Computed values

r2SCAN with spin–orbit coupling predicts that Sr2PaP3 in #12 has an energy separation of the spin-split valence bands of 0.00 meV, a spin-splitting parameter α of the valence band of 0.00 eV Å, a spin splitting ΔCB of 0.00 meV and a spin-splitting strength α in the conduction band of 0.00 eV Å.
r²SCAN predicts that GdHoCu2O2Se2 in P4mm has an electron effective mass in the ab plane of 0.25 m_e and a me*[001] of 0.42 m_e.
r2SCAN with spin–orbit coupling predicts that C17H13NO in #2 has an energy separation of the spin-split valence bands of 0.00 meV, a spin-splitting parameter α of the valence band of 0.00 eV Å, a spin splitting ΔCB of 0.00 meV and a spin-splitting strength α in the conduction band of 0.00 eV Å.
r2SCAN+rVV10 gives Ag5UCl12 in #2 a minimum Ag–Cl interatomic distance of 2.52 Å and a minimum U–Cl interatomic distance of 2.52 Å.
r²SCAN predicts that Ca2RuRh3Si4 in #115 has a ρλ along the worst axis of 19.1 ×10⁻¹⁶ Ω m².
HSE predicts that CuFe5(PO4)6 in R3 has a max. abs. magnetic moment per Fe atom (within atomic spheres) of 4.16 Bohr magnetons and a max. abs. magnetic moment per Cu atom (within atomic spheres) of 1.17 Bohr magnetons.
r²SCAN predicts that Ca3Ag2Zn in #65 has a 4d orbital population per Ag atom (occupied states) of 9.9, a centre of gravity of the occupied Ag 4d states with respect to the Fermi energy of -4.97 eV, a 3d orbital population per Zn atom (occupied states) of 10 and a centre of gravity of the occupied Zn 3d states with respect to the Fermi energy of -7.22 eV.
r2SCAN+U gives RaFeO2Br in #63 a hole effective mass along the c axis of 0.57 m_e.
r2SCAN+U predicts that AgCoMnCl6 in #163 has a Drude plasma energy ħΩ_p of 0.93 eV, a root-mean-square Fermi velocity of 1.60 ×10⁵ m/s, an electrical resistivity times electron MFP of 96.7 ×10⁻¹⁶ Ω m², a lowest plasma frequency ωp of 0.87 eV, a largest principal plasma frequency of 1.04 eV and a ρλ product along the best axis of 78.2 ×10⁻¹⁶ Ω m².
r2SCAN+U gives Co2Ti3Sb(PO4)6 in #1 a second-order elastic constant C45 of -6.7 GPa, a second-order elastic constant C46 of 3.9 GPa and a second-order elastic constant C56 of 6.6 GPa.
r²SCAN gives Ti4MoSe4 in I4/m a mean net atomic charge of Ti from Bader analysis of 1.30 e, a mean net atomic charge of Mo from Bader analysis of -0.26 e and a mean net atomic charge of Se from Bader analysis of -1.23 e.
r²SCAN predicts that ScMgRhSn in #216 has a slope of Eg versus pressure of 17.8 meV/GPa, a theoretical volume deformation potential of the band gap aV of -2.01 eV, a theoretical direct-gap volume deformation potential aV of -3.00 eV and a B of 113 GPa.
r²SCAN gives RbAm(CO3)2 in C2/c an effective density of states for holes at T = 300 K of 2.8e+20 cm^-3, a valence-band separation Ev1 − Ev2 within the VBM spin channel of 0.00 eV and an energy distance to the opposite-spin VBM of 1.62 eV.
r²SCAN gives Ca4PtGe3 in #25 a L* (CIELAB colour) of 71, a CIELAB a* of -3, a CIE b* of 0.00 and a CIELAB chroma C* of 3.
r²SCAN gives BaTc(PO4)2 in #12 an electron band mass of 19.00 m_e.
r2SCAN+rVV10 predicts that Ta5S8 in #12 has a net magnetization of 0.00 μB per atom.
r²SCAN gives YScAl6 in #187 (remark: metallic, and in good metals electrons carry most of the heat) an electronic thermal conductivity from the Wiedemann–Franz law at 300 K of 42 W/m·K, a bulk-to-shear modulus ratio of 1.66, a longitudinal elastic wave velocity (vl) of 6.56 km/s, a transverse elastic wave velocity vt of 3.80 km/s, an average speed of sound of 4.21 km/s, a Debye temperature (ΘD) of 475 K and a minimum lattice contribution to the thermal conductivity of 1.1 W/m·K.
r²SCAN gives CrFe11Si4 in #166 a mean atomic volume of 11.1 Å^3/atom.
r²SCAN predicts that Nb6WRh in #200 has a DOS at the Fermi level of 0.83 per eV per atom.
r²SCAN predicts that Nb2CoRu5B2 in #127 has a Drude plasma energy ħΩ_p of 3.45 eV, a root-mean-square Fermi velocity of 3.45 ×10⁵ m/s, an electrical resistivity times electron MFP of 15.2 ×10⁻¹⁶ Ω m², a lowest plasma frequency ωp of 2.38 eV, a largest principal plasma frequency of 4.94 eV and a ρλ product along the best axis of 8.00 ×10⁻¹⁶ Ω m².
r²SCAN predicts that RbAsH2 in #59 has a mean net atomic charge of Rb from Bader analysis of 0.81 e, a mean net atomic charge of As from Bader analysis of -0.16 e and a mean net atomic charge of H from Bader analysis of -0.32 e.
r²SCAN predicts that SrZnCmRuO6 in #7 has an electron effective mass along b of 1.9 m_e, a conduction-band effective mass at 3° from the c axis of 4.4 m_e and a mn* at 3° to the bc-plane normal of 38 m_e.
r2SCAN+rVV10 gives Sr2ErPaS6 in #14 (remark: 4f levels left out) a convex hull distance ΔE_hull of 0.0 meV atom⁻¹, a mass per unit volume of 4.97 g/cm^3 and a formation energy with SOC of -2.252 eV per atom.
r2SCAN+rVV10 gives Na2MgBr4 in #65 a mean atomic volume of 27.6 Å^3/atom.